{"formula": "α-In2Se3-like In2S3 homobilayer in AcBbA BcCaB registry (bottom layer tetrahedral side up, top layer tetrahedral side down)", "case": "strain: -2% biaxial, stacking order: bottom → top, anions: uppercase", "xc": "rev-vdW-DF2", "remark": "not checked against measurements; a layer's own planes slip at some shifts, so it may keep its form only by symmetry", "valence band edge referenced to the upper vacuum level [eV]": -7.085, "E_CBM − E_vac (top side) [eV]": -6.158}
{"formula": "bilayer MoSi2N4 in the parallel AbBcBbA BcCaCcB configuration", "case": "out-of-plane pressure of 8 GPa, stacking labeled bottom to top, anions in uppercase", "xc": "rev-vdW-DF2 with spin-orbit coupling", "remark": "not checked against measurements", "absolute Γ-point VBM position (referenced to the vacuum above) [eV]": -5.012, "fraction of the VBM state localized on layer 1 from the bottom [%]": 96, "fraction of the VBM state localized on layer 2 from the bottom [%]": 4, "E_CBM at K w.r.t. the vacuum above the top surface [eV]": -3.763, "fraction of the CBM state localized on layer 1 from the bottom [%]": 0.00, "fraction of the CBM state localized on layer 2 from the bottom [%]": 100}
{"formula": "a bilayer of α-In2Se3-type Al2Se3 (fourfold side up) on α-In2Se3-type Al2Se3 (fourfold side down) in AbBcA CaBbC stacking", "case": "sites lettered from the bottom, anions in capitals", "xc": "rev-vdW-DF2 with spin-orbit coupling", "remark": "not checked against measurements", "absolute Γ-point VBM position (referenced to the vacuum above) [eV]": -4.797, "fraction of the VBM state localized on layer 1 from the bottom [%]": 50, "fraction of the VBM state localized on layer 2 from the bottom [%]": 50, "EC(M) − E_vac,top [eV]": -3.310, "fraction of the CBM state localized on layer 1 from the bottom [%]": 50, "fraction of the CBM state localized on layer 2 from the bottom [%]": 50}
{"formula": "AbC AbC-stacked PtSSe/SnS2 heterobilayer with PtSSe on top, ordered S-Pt-Se from the bottom", "case": "sites labeled bottom to top, uppercase for anions and lowercase for cations, strained to the same lattice parameter", "xc": "optB86b-vdW", "remark": "not checked against measurements", "valence band edge referenced to the upper vacuum level [eV]": -5.486, "E_CBM − E_vac (top side) [eV]": -4.769}
{"formula": "SnSSe (S-Sn-Se from the bottom) on ZrS2 bilayer in AbC BcA stacking", "case": "sites labeled bottom to top, uppercase for anions and lowercase for cations, strained to the same lattice parameter", "xc": "DFT-LDA", "remark": "not checked against measurements", "valence band edge referenced to the upper vacuum level [eV]": -5.985, "E_CBM − E_vac (top side) [eV]": -5.416}
{"formula": "HfSSe (S-Hf-Se from the bottom) on HfSe2 bilayer in AbC BcA stacking", "case": "sites labeled bottom to top, uppercase for anions and lowercase for cations, strained to the same lattice parameter", "xc": "HSE06 on r2SCAN+rVV10 geometries", "remark": "not checked against measurements", "absolute Γ-point VBM position (referenced to the vacuum above) [eV]": -6.074, "fraction of the VBM state localized on layer 1 from the bottom [%]": 99, "fraction of the VBM state localized on layer 2 from the bottom [%]": 1, "EC(M) − E_vac,top [eV]": -4.995, "fraction of the CBM state localized on layer 1 from the bottom [%]": 68, "fraction of the CBM state localized on layer 2 from the bottom [%]": 32}
{"formula": "AbC AbC-stacked SnSSe/SnSe2 heterobilayer with SnSSe on top, ordered Se-Sn-S from the bottom", "case": "sites labeled bottom to top, uppercase for anions and lowercase for cations, strained to the same lattice parameter", "xc": "optB86b-vdW", "remark": "not checked against measurements", "valence band edge referenced to the upper vacuum level [eV]": -6.335, "E_CBM − E_vac (top side) [eV]": -5.735}
{"formula": "AlInSSe2 in a single α-In2Se3-type layer with bottom-up stacking Se, Al, S, In, Se", "case": "polar form = fourfold metal below, reversed form = fourfold metal above, evaluated at the polar form's lattice", "xc": "r2SCAN+rVV10", "remark": "not checked against measurements", "VBM at K relative to the vacuum level above [eV]": -5.413, "conduction band minimum at Γ relative to the top vacuum level [eV]": -3.535}
{"formula": "AbA–BcB stacking of bilayer MoSSe with its Se-Mo-S sheets in Se-to-Se contact", "case": "out-of-plane pressure of 8 GPa, stacking labeled bottom to top, anions in uppercase", "xc": "rev-vdW-DF2", "remark": "not checked against measurements", "valence band edge referenced to the upper vacuum level [eV]": -5.741, "E_CBM − E_vac (top side) [eV]": -4.839}
{"formula": "parallel-stacked bilayer GaS in the AbbA BccB configuration", "case": "out-of-plane pressure of 8 GPa, stacking labeled bottom to top, anions in uppercase", "xc": "rev-vdW-DF2 with spin-orbit coupling", "remark": "not checked against measurements", "valence-band maximum (VBM) aligned to the vacuum above the slab (at a fraction 0.17 of the Γ→M line) [eV]": -5.742, "fraction of the VBM state localized on layer 1 from the bottom [%]": 50, "fraction of the VBM state localized on layer 2 from the bottom [%]": 50, "EC(M) − E_vac,top [eV]": -4.129, "fraction of the CBM state localized on layer 1 from the bottom [%]": 47, "fraction of the CBM state localized on layer 2 from the bottom [%]": 53}
{"formula": "5-layer stack of H-MoTe2 in AbA BcB AbA CaC AbA stacking", "case": "stacking listed bottom to top, anions in uppercase", "xc": "rev-vdW-DF2", "remark": "not checked against measurements", "valence band edge referenced to the upper vacuum level [eV]": -4.973, "E_CBM − E_vac (top side) [eV]": -4.174}
{"formula": "GaInSSe2 in a single α-In2Se3-type layer with bottom-up stacking Se, Ga, S, In, Se", "case": "polar initial geometry, 4-coordinated metal lower and 6-coordinated metal upper, then relaxed", "xc": "PBEsol with spin-orbit coupling", "remark": "not checked against measurements", "absolute Γ-point VBM position (referenced to the vacuum above) [eV]": -5.980, "conduction band minimum at Γ relative to the top vacuum level [eV]": -5.626}
{"formula": "boron phosphide stacked AbA Ba on WSSe whose S, W and Se planes run from the bottom up", "case": "sites labeled bottom to top, uppercase for anions and lowercase for cations, strained to the same lattice parameter", "xc": "optB86b-vdW", "remark": "not checked against measurements", "valence band edge referenced to the upper vacuum level [eV]": -5.177, "E_CBM − E_vac (top side) [eV]": -4.355}
{"formula": "bilayer of BiTeI (Te-Bi-I from the bottom) on BiTeI (I-Bi-Te from the bottom) in AcB CbA stacking", "case": "stacking listed bottom to top, anions in uppercase", "xc": "r2SCAN+rVV10", "remark": "not checked against measurements", "absolute Γ-point VBM position (referenced to the vacuum above) [eV]": -5.846, "fraction of the VBM state localized on layer 1 from the bottom [%]": 50, "fraction of the VBM state localized on layer 2 from the bottom [%]": 50, "conduction band minimum at Γ relative to the top vacuum level [eV]": -4.329, "fraction of the CBM state localized on layer 1 from the bottom [%]": 50, "fraction of the CBM state localized on layer 2 from the bottom [%]": 50}
{"formula": "a parallel bilayer of MgCl2 on HfS2 in AbC AbC stacking", "case": "sites lettered from the bottom, anions in capitals, strained to a common lattice", "xc": "r2SCAN+rVV10", "remark": "not checked against measurements", "absolute Γ-point VBM position (referenced to the vacuum above) [eV]": -6.627, "fraction of the VBM state localized on layer 1 from the bottom [%]": 100, "fraction of the VBM state localized on layer 2 from the bottom [%]": 0.00, "EC(M) − E_vac,top [eV]": -5.031, "fraction of the CBM state localized on layer 1 from the bottom [%]": 100, "fraction of the CBM state localized on layer 2 from the bottom [%]": 0.00}
{"formula": "heterostructure of monolayer WSe2 on polar monolayer CuBiP2Se6", "case": "cells: 2×2 on 1×1, polar layer: strained to match, dipole toward WSe2, Cu side at the interface", "xc": "r2SCAN+rVV10", "remark": "not checked against measurements", "EV − E_vac(top) at K in the supercell's folded Brillouin zone [eV]": -5.348, "fraction of the VBM state localized on layer 1 from the bottom [%]": 0.00, "fraction of the VBM state localized on layer 2 from the bottom [%]": 100, "E_CBM − E_vac (top-side vacuum, Γ of the supercell BZ) [eV]": -4.010, "fraction of the CBM state localized on layer 1 from the bottom [%]": 96, "fraction of the CBM state localized on layer 2 from the bottom [%]": 4}
{"formula": "parallel bilayer of GaSe-type InS on ZrSe2 in AbC AbbA stacking", "case": "sites labeled bottom to top, uppercase for anions and lowercase for cations, strained to the same lattice parameter", "xc": "HSE06 on r2SCAN+rVV10 geometries", "remark": "not checked against measurements", "absolute Γ-point VBM position (referenced to the vacuum above) [eV]": -6.299, "fraction of the VBM state localized on layer 1 from the bottom [%]": 100, "fraction of the VBM state localized on layer 2 from the bottom [%]": 0.00, "EC(M) − E_vac,top [eV]": -5.000, "fraction of the CBM state localized on layer 1 from the bottom [%]": 99, "fraction of the CBM state localized on layer 2 from the bottom [%]": 1}
{"formula": "bilayer of ZrSSe (Se-Zr-S from the bottom) on ZrSSe (S-Zr-Se from the bottom) in AbC AcB stacking", "case": "stacking listed bottom to top, anions in uppercase", "xc": "HSE06 on r2SCAN+rVV10 geometries", "remark": "not checked against measurements", "absolute Γ-point VBM position (referenced to the vacuum above) [eV]": -6.360, "fraction of the VBM state localized on layer 1 from the bottom [%]": 72, "fraction of the VBM state localized on layer 2 from the bottom [%]": 28, "EC(M) − E_vac,top [eV]": -4.958, "fraction of the CBM state localized on layer 1 from the bottom [%]": 2, "fraction of the CBM state localized on layer 2 from the bottom [%]": 98}
{"formula": "PtSSe (S-Pt-Se from the bottom) on HfS2 bilayer in AbC BcA stacking", "case": "sites labeled bottom to top, uppercase for anions and lowercase for cations, strained to the same lattice parameter", "xc": "rev-vdW-DF2", "remark": "not checked against measurements", "valence band edge referenced to the upper vacuum level [eV]": -5.592, "E_CBM − E_vac (top side) [eV]": -4.665}
{"formula": "bilayer of α-In2Se3-type Al2Te3 (fourfold side up) on α-In2Se3-type Al2Te3 (fourfold side down) in AbBcA BcAaB stacking", "case": "stacking listed bottom to top, anions in uppercase", "xc": "rev-vdW-DF2", "remark": "not checked against measurements", "valence band edge referenced to the upper vacuum level [eV]": -4.414, "E_CBM − E_vac (top side) [eV]": -3.656}
{"formula": "a bilayer of HfSSe (Se-Hf-S from the bottom) on SnS2 in AbC AbC stacking", "case": "sites lettered from the bottom, anions in capitals, strained to a common lattice", "xc": "r2SCAN+rVV10", "remark": "not checked against measurements", "absolute Γ-point VBM position (referenced to the vacuum above) [eV]": -6.092, "fraction of the VBM state localized on layer 1 from the bottom [%]": 0.00, "fraction of the VBM state localized on layer 2 from the bottom [%]": 100, "EC(M) − E_vac,top [eV]": -5.180, "fraction of the CBM state localized on layer 1 from the bottom [%]": 69, "fraction of the CBM state localized on layer 2 from the bottom [%]": 31}
{"formula": "monolayer CdCl2 on monolayer ZrSe2 (parallel, AbC AbC stacking)", "case": "sites labeled bottom to top, uppercase for anions and lowercase for cations, strained to the same lattice parameter", "xc": "rev-vdW-DF2 with spin-orbit coupling", "remark": "not checked against measurements", "absolute Γ-point VBM position (referenced to the vacuum above) [eV]": -5.581, "fraction of the VBM state localized on layer 1 from the bottom [%]": 100, "fraction of the VBM state localized on layer 2 from the bottom [%]": 0.00, "EC(M) − E_vac,top [eV]": -5.261, "fraction of the CBM state localized on layer 1 from the bottom [%]": 99, "fraction of the CBM state localized on layer 2 from the bottom [%]": 1}
{"formula": "parallel GaSe-type AlS/HfS2 heterobilayer (AlS on top) in AbC/BccB stacking", "case": "sites labeled bottom to top, uppercase for anions and lowercase for cations, strained to the same lattice parameter", "xc": "optB86b-vdW", "remark": "not checked against measurements", "valence band edge referenced to the upper vacuum level [eV]": -6.287, "E_CBM − E_vac (top side) [eV]": -5.317}
{"formula": "a bilayer of GaSe-type Ga2SSe (Se-Ga-Ga-S from the bottom) on GaS in AbbA CbbC stacking", "case": "sites lettered from the bottom, anions in capitals, strained to a common lattice", "xc": "optB86b-vdW", "remark": "not checked against measurements", "valence band edge referenced to the upper vacuum level [eV]": -6.155, "E_CBM − E_vac (top side) [eV]": -4.344}